Relaxed structures from a DFT study of interstitial O near the interface of orthorhombic Hf0.5Zr0.5O2(100) on amorphous SiO2

They can include metastable forms and reference structures, such as a clean host or a free molecule. Learned potentials proposed many of the starting structures, and made any amorphous part.

A periodic cell (Hf25O175Si37Zr25, charge +2), relaxed in r2SCAN:
262
Lattice="11.3069 0 0 0.0483 11.343 0 0 0 25.8547" pbc="T T T"
O 11.179 10.269 0.036
O 2.852 5.998 0.126
O 6.728 1.055 0.151
O 4.918 7.663 0.229
O 9.301 1.861 0.266
O 0.331 6.761 0.3
O 7.25 8.83 0.254
O 4.869 4.11 0.392
O 2.448 10.924 0.352
Zr 9.108 4.094 0.93
Zr 2.417 1.833 0.952
Hf 1.078 4.961 0.951
Hf 3.568 9.329 1.1
Zr 11.3 8.592 1.167
Hf 5.91 2.764 1.34
Zr 4.643 5.844 1.267
Zr 6.84 10.688 1.262
Hf 10.464 0.6 1.425
Hf 8.228 7.384 1.385
O 8.801 10.723 1.736
O 4.253 1.576 1.772
O 10.916 3.661 1.818
O 6.591 6.184 1.843
O 1.868 8.431 1.868
O 7.69 3.302 2.417
O 2.03 3.392 2.442
O 5.332 10.069 2.407
O 0.945 1.07 2.455
O 9.92 7.91 2.54
O 3.207 5.57 2.63
O 8.897 5.592 2.572
O 6.488 1.009 2.739
O 4.167 7.905 2.664
O 11.045 10.218 2.678
O 0.706 6.104 2.916
O 5.296 4.01 2.995
O 7.496 8.651 2.969
O 3.022 10.694 2.995
O 9.792 1.602 3.106
Zr 4.612 0.495 3.613
Zr 0.267 2.834 3.61
Zr 7.066 5.098 3.63
Zr 2.43 7.309 3.609
Zr 9.277 9.683 3.703
Hf 7.957 1.802 4.008
Hf 3.441 4.063 3.994
Hf 10.311 6.288 3.993
Hf 5.663 8.573 3.957
Hf 1.266 10.868 3.967
O 3.506 1.97 4.45
O 10.346 4.229 4.509
O 5.832 6.516 4.459
O 1.258 8.781 4.488
O 8.104 11.088 4.524
O 0.522 1.265 5.028
O 9.587 8.078 5.044
O 5.08 10.324 5.037
O 7.31 3.544 5.055
O 2.771 5.792 5.1
O 1.691 3.536 5.227
O 8.483 5.817 5.209
O 6.19 1.282 5.331
O 3.95 8.066 5.26
O 10.726 10.37 5.27
O 4.699 4.233 5.704
O 0.205 6.512 5.698
O 6.976 8.798 5.679
O 2.5 11.067 5.694
O 9.181 2.004 5.754
Zr 2.326 1.784 6.272
Zr 9.127 4.073 6.283
Zr 4.6 6.325 6.261
Zr 0.087 8.618 6.252
Zr 6.879 10.879 6.278
Hf 10.38 0.623 6.599
Hf 5.882 2.872 6.648
Hf 1.378 5.116 6.627
Hf 8.152 7.411 6.57
Hf 3.676 9.668 6.601
O 6.459 6.221 7.097
O 1.934 8.569 7.135
O 4.16 1.734 7.201
O 10.967 3.967 7.163
O 8.698 10.828 7.182
O 0.841 1.116 7.593
O 9.915 7.948 7.638
O 7.648 3.425 7.719
O 3.157 5.64 7.669
O 5.438 10.22 7.691
O 8.819 5.683 7.843
O 11.052 10.203 7.843
O 2.011 3.38 7.934
O 4.295 7.965 7.851
O 6.549 1.148 7.981
O 0.769 6.272 8.325
O 7.55 8.547 8.323
O 3.089 10.828 8.342
O 9.787 1.756 8.428
O 5.269 3.965 8.409
Zr 2.502 7.411 8.837
Zr 4.76 0.638 8.949
Zr 0.191 2.897 8.946
Zr 6.978 5.215 8.893
Zr 9.251 9.732 8.89
Hf 1.241 10.855 9.117
Hf 10.238 6.442 9.183
Hf 5.747 8.684 9.244
Hf 7.955 1.927 9.341
Hf 3.451 4.042 9.311
O 5.732 6.62 9.667
O 1.296 8.794 9.719
O 10.385 4.402 9.866
O 3.586 1.988 9.991
O 8.326 11.273 9.994
O 0.647 1.231 10.11
O 2.761 5.812 10.233
O 9.645 8.165 10.238
O 5.055 10.42 10.34
O 7.324 3.699 10.411
O 8.448 5.98 10.398
O 10.768 10.384 10.411
O 3.903 8.168 10.495
O 6.221 1.427 10.621
O 1.639 3.539 10.621
O 7.036 8.979 10.913
O 4.694 4.301 11.047
O 0.133 6.647 11.026
O 2.352 10.928 11.004
O 9.19 2.217 11.15
Zr 4.501 6.365 11.437
Zr 2.212 1.595 11.499
Zr 9.055 4.29 11.513
Zr 0.208 8.728 11.503
Hf 10.036 0.442 11.684
Zr 6.817 10.978 11.687
Hf 1.242 5.25 11.82
Hf 8.254 7.569 11.806
Hf 3.616 9.61 11.906
Hf 5.938 3.042 12.105
O 6.423 6.391 12.138
O 10.89 4.004 12.519
O 1.973 8.623 12.459
O 0.316 1.493 12.601
O 8.505 11.145 12.633
O 2.977 5.909 12.793
O 9.883 8.24 12.849
O 3.428 0.899 13.017
O 8.803 5.831 13.004
O 10.982 10.373 13.034
O 6.064 1.254 13.119
O 4.646 7.776 13.134
O 5.182 10.379 13.082
O 7.461 3.832 13.232
O 1.92 3.305 13.265
Si 0.309 2.88 13.409
O 4.538 3.418 13.544
Si 6.131 7.276 13.547
O 7.309 8.332 13.487
O 0.79 5.915 13.747
Si 4.787 0.495 13.82
Si 10.223 9.322 14.026
Si 7.825 5.181 14.159
Si 2.268 6.154 14.295
Si 3.187 3.528 14.381
O 2.406 10.011 14.469
O 6.5 6.067 14.601
O 11.069 2.672 14.856
O 0.141 8.644 14.861
O 3.582 10.173 15.009
O 2.923 4.934 15.13
O 9.091 9.629 15.127
O 2.486 7.467 15.232
O 4.878 0.804 15.436
Si 1.597 8.77 15.449
O 2.891 2.381 15.485
O 8.676 4.99 15.511
O 0.334 0.261 16.011
Si 11.074 1.773 16.196
Si 4.137 1.911 16.408
O 9.429 7.377 16.453
O 9.514 1.62 16.565
O 5.055 3.246 16.586
Si 9.055 8.954 16.624
Si 9.382 5.784 16.754
O 1.531 9.443 16.904
O 10.802 5.049 17.041
O 0.574 2.66 17.274
Si 0.341 10.527 17.251
O 7.502 3.073 17.363
O 7.62 9.133 17.384
O 10.239 9.74 17.428
Si 6.057 3.609 17.81
O 3.684 1.431 17.89
Si 8.729 2.176 17.862
Si 11.111 3.833 18.095
O 6.109 5.177 18.213
O 8.643 5.58 18.159
O 0.553 0.094 18.553
O 8.194 0.896 18.661
O 9.774 3.106 18.691
Si 6.986 8.913 18.892
O 5.58 2.741 19.086
Si 7.351 5.83 19.066
O 5.378 9.029 19.179
O 0.716 4.34 19.296
O 7.308 7.404 19.327
Si 4.256 1.862 19.374
O 1.266 6.917 19.669
O 7.692 9.976 19.876
Si 8.392 0.047 20.012
O 0.574 9.401 20.002
Si 0.217 10.958 20.058
O 4.687 0.534 20.158
Si 1.168 5.447 20.349
O 9.975 11.133 20.346
O 3.294 2.684 20.405
O 7.494 5.08 20.483
O 3.053 8.729 20.475
Si 1.515 8.246 20.565
Si 4.658 8.788 20.632
O 2.633 5.133 20.924
O 0.964 0.462 21.151
O 7.833 0.941 21.205
O 5.082 4.397 21.21
Si 3.571 3.941 21.429
O 5.19 7.437 21.354
O 0.166 5.515 21.626
Si 4.67 0.157 21.74
Si 6.578 4.633 21.736
O 5.065 9.933 21.711
O 0.976 7.964 22.073
O 7.179 3.271 22.332
O 3.236 0.396 22.386
Si 7.178 1.672 22.446
Si 1.673 0.653 22.57
O 5.69 1.065 22.604
Si 0.408 6.617 22.794
O 6.488 5.78 22.88
Si 5.46 7.031 22.898
O 3.367 3.701 23.029
O 1.397 2.131 23.172
O 4.069 6.702 23.647
O 10.363 6.737 23.662
O 6.157 8.235 23.75
O 1.2 10.914 23.67
O 8.078 1.367 23.767
O 1.586 6.221 23.817
Si 2.515 2.865 24.122
Si 2.792 6.941 24.632
O 3.34 1.762 24.965
Si 10.178 6.422 25.25
O 2.61 8.458 25.181
Si 7.925 1.884 25.263
Si 5.864 8.682 25.253
Si 1.128 11.097 25.254
O 1.87 3.583 25.488
O 10.682 4.776 25.516
O 7.432 3.388 25.63
O 5.194 10.107 25.644
O 0.594 1.226 25.783
O 8.637 5.88 25.811
O 9.681 7.973 25.843

A periodic cell (Hf25O175Si37Zr25), relaxed in r2SCAN:
262
Lattice="11.3069 0 0 0.0483 11.343 0 0 0 25.8547" pbc="T T T"
O 9.682 7.989 0.007
O 11.183 10.271 0.03
O 6.727 1.06 0.163
O 2.873 6.006 0.167
O 4.941 7.646 0.221
O 7.259 8.834 0.247
O 9.302 1.874 0.277
O 0.337 6.775 0.321
O 4.87 4.106 0.405
O 2.442 10.918 0.372
Zr 9.111 4.115 0.943
Hf 1.089 4.969 0.949
Zr 2.421 1.84 0.952
Hf 3.551 9.298 1.063
Zr 11.294 8.605 1.187
Zr 4.645 5.835 1.294
Zr 6.833 10.685 1.276
Hf 10.463 0.608 1.436
Hf 5.908 2.77 1.363
Hf 8.229 7.394 1.398
O 8.8 10.734 1.737
O 4.251 1.582 1.775
O 10.916 3.674 1.823
O 6.598 6.186 1.852
O 1.86 8.435 1.88
O 7.692 3.309 2.429
O 2.027 3.407 2.441
O 5.318 10.075 2.403
O 0.94 1.083 2.464
O 8.899 5.601 2.578
O 9.915 7.919 2.558
O 6.482 1.014 2.749
O 3.213 5.577 2.666
O 4.163 7.906 2.651
O 11.039 10.23 2.684
O 0.704 6.109 2.933
O 5.292 4.016 3.007
O 7.485 8.672 2.957
O 3.01 10.71 3.022
O 9.788 1.61 3.112
Zr 4.595 0.499 3.621
Zr 0.265 2.847 3.62
Zr 7.064 5.105 3.65
Zr 2.427 7.32 3.62
Zr 9.274 9.691 3.723
Hf 7.95 1.804 4.024
Hf 3.43 4.071 4.023
Hf 10.31 6.293 4.013
Hf 5.652 8.581 3.957
Hf 1.257 10.881 3.983
O 3.491 1.978 4.452
O 10.333 4.229 4.514
O 5.824 6.521 4.46
O 1.243 8.788 4.492
O 8.092 11.09 4.523
O 0.509 1.279 5.045
O 5.068 10.328 5.028
O 7.298 3.547 5.064
O 2.753 5.804 5.126
O 9.575 8.085 5.055
O 1.681 3.548 5.237
O 8.474 5.82 5.215
O 6.189 1.285 5.343
O 3.944 8.072 5.252
O 10.714 10.382 5.272
O 4.688 4.24 5.717
O 0.184 6.511 5.717
O 6.969 8.801 5.665
O 2.475 11.074 5.713
O 9.17 2.004 5.766
Zr 2.312 1.796 6.297
Zr 9.113 4.073 6.303
Zr 4.577 6.337 6.284
Zr 0.086 8.625 6.269
Zr 6.857 10.877 6.293
Hf 10.377 0.63 6.623
Hf 8.128 7.415 6.585
Hf 3.655 9.67 6.607
Hf 5.861 2.869 6.667
Hf 1.366 5.126 6.665
O 6.437 6.223 7.102
O 1.937 8.53 7.117
O 4.149 1.725 7.171
O 10.948 3.965 7.176
O 8.69 10.831 7.178
O 0.832 1.129 7.63
O 9.9 7.95 7.644
O 7.631 3.421 7.731
O 3.149 5.648 7.697
O 5.411 10.216 7.651
O 8.784 5.682 7.843
O 11.067 10.211 7.821
O 1.987 3.393 7.944
O 4.286 7.966 7.855
O 6.532 1.148 8.006
O 7.525 8.559 8.313
O 9.762 1.748 8.45
O 5.245 3.952 8.422
O 0.751 6.26 8.351
O 3.068 10.803 8.353
Zr 6.949 5.209 8.917
Zr 2.511 7.43 8.882
Zr 9.247 9.721 8.865
Zr 4.734 0.633 8.981
Zr 0.175 2.881 8.982
Hf 10.209 6.408 9.188
Hf 1.241 10.85 9.17
Hf 3.43 4.03 9.346
Hf 5.712 8.688 9.273
Hf 7.916 1.94 9.37
O 5.694 6.589 9.68
O 1.241 8.79 9.66
O 10.291 4.35 9.839
O 3.523 1.984 9.917
O 8.334 11.289 10.006
O 0.615 1.212 10.172
O 9.602 8.152 10.235
O 5.162 10.431 10.245
O 2.726 5.825 10.266
O 10.727 10.366 10.334
O 7.278 3.695 10.428
O 8.402 5.981 10.414
O 3.895 8.182 10.534
O 1.595 3.554 10.65
O 6.171 1.426 10.667
O 7.025 8.943 10.922
O 11.318 6.565 11.011
O 4.628 4.277 11.082
O 2.395 10.885 11.094
O 9.15 2.213 11.192
Zr 0.133 8.673 11.446
Zr 9 4.292 11.527
Zr 4.473 6.39 11.456
Hf 9.892 0.368 11.607
Zr 2.201 1.597 11.559
Zr 6.73 10.943 11.681
Hf 8.251 7.581 11.845
Hf 1.257 5.304 11.852
Hf 5.828 3.005 12.195
O 6.397 6.419 12.166
O 1.828 8.267 12.297
Hf 3.391 9.495 12.267
O 10.859 4.048 12.536
O 8.457 10.995 12.594
O 3.878 1.402 12.748
O 0.163 1.607 12.674
O 3.006 5.883 12.855
O 9.901 8.209 12.902
O 10.941 10.379 12.894
O 8.777 5.841 13.014
O 5.128 10.496 13.068
O 7.42 3.86 13.233
O 4.632 7.81 13.168
O 1.305 0.906 13.337
O 6.32 1.281 13.261
O 1.913 3.437 13.291
Si 0.319 3.048 13.515
O 7.291 8.358 13.518
Si 6.116 7.3 13.572
O 4.619 3.645 13.714
Si 4.913 0.63 13.767
O 0.781 5.933 13.772
Si 10.326 9.348 14.006
O 2.729 9.973 14.113
Si 7.792 5.193 14.16
Si 2.253 6.228 14.329
Si 3.194 3.655 14.43
O 6.494 6.1 14.635
O 0.322 8.839 14.799
O 11.078 2.79 14.95
Si 1.897 9.053 15.134
O 9.208 9.646 15.139
O 2.849 5.012 15.227
O 2.545 7.563 15.157
O 4.732 0.756 15.383
O 2.859 2.455 15.47
O 8.681 5.002 15.496
O 0.334 0.336 16.005
Si 11.068 1.813 16.242
Si 4.085 1.904 16.364
O 9.539 7.374 16.426
O 9.502 1.647 16.605
O 5.043 3.217 16.56
Si 9.237 8.963 16.626
Si 9.406 5.791 16.726
O 1.83 9.637 16.663
O 10.794 5.02 17.063
Si 0.568 10.524 17.15
O 7.484 3.13 17.338
O 0.548 2.643 17.382
O 7.815 9.153 17.438
O 10.485 9.687 17.394
Si 6.024 3.629 17.777
O 3.655 1.444 17.864
Si 8.682 2.216 17.871
O 8.623 5.619 18.113
Si 11.074 3.837 18.152
O 6.081 5.202 18.185
O 0.896 11.328 18.518
O 8.055 0.972 18.674
O 9.716 3.131 18.734
Si 7.089 8.935 18.903
Si 7.338 5.843 19.029
O 5.55 2.769 19.06
O 5.469 9.071 19.173
Si 4.235 1.872 19.339
O 7.328 7.411 19.345
O 0.665 4.362 19.356
O 1.289 6.931 19.702
O 7.786 9.992 19.908
Si 8.441 0.096 19.971
Si 0.313 10.966 19.981
O 4.682 0.544 20.117
O 0.532 9.389 20.115
O 10.067 11.285 20.055
O 3.284 2.682 20.392
O 7.481 5.071 20.435
Si 1.171 5.466 20.385
O 3.083 8.773 20.411
Si 1.554 8.263 20.592
Si 4.693 8.814 20.599
O 2.638 5.123 20.937
O 0.973 0.465 21.145
O 5.085 4.374 21.21
O 7.988 0.916 21.262
O 5.178 7.456 21.345
Si 3.571 3.923 21.435
Si 4.682 0.178 21.701
Si 6.587 4.631 21.705
O 0.183 5.547 21.669
O 5.087 9.957 21.686
O 1.101 7.952 22.122
O 7.226 3.276 22.286
O 3.257 0.418 22.363
Si 7.233 1.678 22.431
O 5.734 1.086 22.526
Si 1.688 0.664 22.564
O 6.5 5.79 22.836
Si 0.461 6.635 22.843
Si 5.456 7.032 22.888
O 3.381 3.679 23.032
O 1.397 2.144 23.154
O 4.084 6.677 23.651
O 10.405 6.786 23.688
O 6.159 8.234 23.74
O 1.225 10.929 23.672
O 8.076 1.39 23.787
O 1.613 6.197 23.872
Si 2.514 2.856 24.133
Si 2.826 6.941 24.67
O 3.311 1.732 24.961
O 2.654 8.472 25.162
Si 7.92 1.898 25.287
Si 10.19 6.444 25.274
Si 5.875 8.678 25.25
Si 1.135 11.102 25.261
O 1.875 3.586 25.488
O 10.685 4.793 25.52
O 7.432 3.401 25.642
O 5.203 10.103 25.636
O 0.59 1.228 25.787
O 8.64 5.896 25.812

A periodic cell (Hf25O175Si37Zr25, charge +1, net moment 1 μB), relaxed in r2SCAN:
262
Lattice="11.3069 0 0 0.0483 11.343 0 0 0 25.8547" pbc="T T T"
O 11.174 10.277 0.042
O 2.866 6.012 0.142
O 6.725 1.064 0.152
O 4.937 7.658 0.218
O 9.302 1.86 0.253
O 0.34 6.774 0.298
O 7.261 8.838 0.256
O 4.876 4.109 0.392
O 2.441 10.922 0.365
Zr 2.428 1.841 0.943
Zr 9.116 4.105 0.924
Hf 1.093 4.971 0.934
Hf 3.553 9.299 1.044
Zr 11.296 8.599 1.175
Hf 5.915 2.771 1.345
Zr 4.643 5.841 1.268
Zr 6.836 10.694 1.265
Hf 10.464 0.611 1.431
Hf 8.233 7.391 1.389
O 8.799 10.734 1.742
O 4.258 1.587 1.775
O 10.921 3.671 1.812
O 6.594 6.191 1.843
O 1.863 8.439 1.872
O 7.695 3.314 2.415
O 2.036 3.408 2.439
O 5.333 10.083 2.408
O 0.943 1.084 2.459
O 9.919 7.92 2.549
O 3.218 5.583 2.647
O 8.903 5.601 2.571
O 4.17 7.918 2.648
O 6.492 1.02 2.741
O 11.043 10.231 2.682
O 0.709 6.116 2.921
O 5.299 4.018 3
O 7.496 8.659 2.97
O 3.021 10.718 3.019
O 9.79 1.616 3.106
Zr 4.605 0.504 3.61
Zr 0.273 2.849 3.605
Zr 7.068 5.111 3.63
Zr 2.433 7.327 3.603
Zr 9.276 9.695 3.709
Hf 7.955 1.814 4.009
Hf 3.441 4.077 4.003
Hf 10.316 6.298 3.996
Hf 5.658 8.589 3.951
Hf 1.265 10.884 3.97
O 3.506 1.984 4.454
O 10.343 4.239 4.506
O 5.83 6.527 4.459
O 1.253 8.792 4.489
O 8.103 11.099 4.526
O 0.52 1.283 5.03
O 5.08 10.339 5.041
O 7.308 3.558 5.056
O 2.77 5.811 5.112
O 9.587 8.091 5.051
O 1.69 3.554 5.225
O 8.481 5.83 5.209
O 6.198 1.296 5.338
O 3.951 8.083 5.251
O 10.723 10.385 5.27
O 4.697 4.247 5.712
O 0.198 6.521 5.707
O 6.974 8.81 5.678
O 2.489 11.078 5.709
O 9.178 2.017 5.756
Zr 2.329 1.8 6.274
Zr 9.123 4.087 6.283
Zr 4.601 6.344 6.262
Zr 0.092 8.633 6.254
Zr 6.876 10.89 6.281
Hf 10.381 0.638 6.598
Hf 1.381 5.134 6.633
Hf 8.152 7.426 6.575
Hf 3.675 9.681 6.602
Hf 5.88 2.882 6.654
O 6.459 6.233 7.099
O 1.944 8.562 7.122
O 4.163 1.735 7.189
O 10.965 3.98 7.157
O 8.698 10.838 7.178
O 0.84 1.137 7.596
O 9.918 7.964 7.646
O 7.647 3.439 7.724
O 3.163 5.656 7.685
O 5.438 10.232 7.694
O 8.818 5.698 7.844
O 4.304 7.977 7.846
O 11.058 10.224 7.833
O 2.01 3.402 7.927
O 6.544 1.165 7.991
O 0.773 6.275 8.336
O 7.551 8.556 8.326
O 9.778 1.769 8.429
O 5.269 3.978 8.417
O 3.087 10.829 8.35
Zr 2.511 7.433 8.848
Zr 0.185 2.916 8.94
Zr 6.98 5.23 8.9
Zr 9.251 9.749 8.887
Zr 4.758 0.641 8.959
Hf 1.238 10.876 9.122
Hf 10.238 6.452 9.187
Hf 7.948 1.943 9.35
Hf 3.448 4.074 9.306
Hf 5.744 8.692 9.259
O 5.727 6.616 9.677
O 1.282 8.815 9.68
O 10.353 4.4 9.849
O 3.556 2.013 9.924
O 8.304 11.289 9.975
O 0.633 1.253 10.108
O 9.65 8.185 10.249
O 2.757 5.839 10.262
O 5.065 10.422 10.34
O 7.314 3.717 10.426
O 8.448 6.002 10.409
O 10.764 10.406 10.385
O 3.915 8.17 10.485
O 6.194 1.439 10.641
O 1.626 3.577 10.614
O 7.052 8.986 10.917
O 0.106 6.63 11.025
O 2.361 10.958 11.037
O 4.664 4.304 11.067
O 9.185 2.233 11.157
Zr 2.228 1.651 11.471
Zr 9.059 4.305 11.516
Zr 4.493 6.384 11.458
Zr 0.219 8.729 11.484
Hf 10.062 0.462 11.673
Zr 6.825 10.984 11.686
Hf 8.293 7.596 11.828
Hf 1.262 5.287 11.851
Hf 3.596 9.607 11.952
Hf 5.931 3.064 12.126
O 6.43 6.43 12.143
O 1.968 8.5 12.352
O 10.898 4.019 12.531
O 0.347 1.515 12.601
O 8.525 11.143 12.6
O 3.616 1.203 12.892
O 2.996 5.927 12.86
O 9.95 8.22 12.898
O 8.816 5.86 13.009
O 10.986 10.391 12.986
O 4.659 7.826 13.135
O 5.146 10.463 13.086
O 6.204 1.305 13.18
O 7.469 3.872 13.226
O 1.945 3.349 13.252
Si 0.339 2.9 13.411
Si 6.146 7.323 13.543
O 7.325 8.38 13.487
O 4.614 3.533 13.624
O 2.402 10.403 13.741
Si 4.859 0.602 13.767
O 0.784 5.931 13.772
Si 10.316 9.341 14.034
Si 7.827 5.213 14.154
Si 3.214 3.552 14.385
Si 2.25 6.153 14.359
O 6.523 6.122 14.608
O 2.902 9.79 14.83
O 11.13 2.664 14.867
O 0.288 8.802 14.881
O 9.159 9.627 15.121
O 2.891 4.917 15.18
O 4.76 0.694 15.392
O 2.437 7.396 15.386
O 2.89 2.379 15.457
O 8.681 4.992 15.503
Si 1.71 8.808 15.581
O 0.388 0.251 16.056
Si 11.134 1.769 16.209
Si 4.111 1.845 16.376
O 9.468 7.375 16.444
O 9.57 1.617 16.572
O 5.095 3.135 16.555
Si 9.075 8.95 16.61
Si 9.4 5.78 16.739
O 10.817 5.043 17.032
O 1.527 9.426 17.058
O 0.619 2.671 17.29
O 7.622 9.115 17.348
Si 0.333 10.527 17.305
O 7.532 3.01 17.384
O 10.225 9.742 17.453
Si 6.071 3.529 17.788
O 3.651 1.401 17.871
Si 8.785 2.148 17.877
Si 11.139 3.84 18.096
O 8.649 5.567 18.135
O 6.114 5.106 18.17
O 0.459 0.134 18.597
O 8.29 0.856 18.683
O 9.808 3.106 18.699
Si 6.983 8.891 18.854
Si 7.339 5.792 19.021
O 5.572 2.683 19.069
O 5.382 9.038 19.172
O 0.729 4.369 19.299
O 7.261 7.367 19.262
Si 4.226 1.835 19.355
O 1.3 6.934 19.686
O 7.716 9.927 19.846
O 0.615 9.424 20.011
Si 8.453 11.342 20.038
O 4.634 0.506 20.148
Si 0.198 10.963 20.106
O 3.285 2.68 20.387
Si 1.187 5.463 20.362
O 7.492 5.071 20.451
O 3.08 8.745 20.502
O 9.962 11.068 20.468
Si 1.542 8.264 20.584
Si 4.686 8.798 20.64
O 2.647 5.128 20.935
O 0.952 0.493 21.169
O 7.775 0.886 21.201
O 5.091 4.373 21.185
Si 3.579 3.925 21.425
O 5.214 7.443 21.356
O 0.183 5.536 21.635
Si 4.654 0.156 21.737
Si 6.584 4.623 21.71
O 5.108 9.945 21.713
O 0.987 7.984 22.084
O 7.204 3.261 22.293
O 3.22 0.356 22.39
Si 7.158 1.665 22.436
Si 1.668 0.664 22.589
O 5.65 1.107 22.585
Si 0.426 6.635 22.81
O 6.495 5.764 22.858
Si 5.471 7.021 22.9
O 3.396 3.682 23.025
O 1.408 2.15 23.17
O 4.086 6.69 23.65
O 10.376 6.754 23.669
O 6.183 8.219 23.75
O 1.179 10.928 23.681
O 8.052 1.362 23.76
O 1.605 6.236 23.826
Si 2.534 2.862 24.131
Si 2.814 6.954 24.648
O 3.33 1.739 24.963
O 2.648 8.482 25.154
Si 5.883 8.681 25.248
Si 7.921 1.888 25.259
Si 10.186 6.436 25.26
Si 1.125 11.104 25.267
O 1.888 3.59 25.486
O 10.688 4.788 25.512
O 7.44 3.394 25.621
O 5.209 10.107 25.63
O 0.592 1.234 25.79
O 8.64 5.89 25.81
O 9.682 7.983 25.85
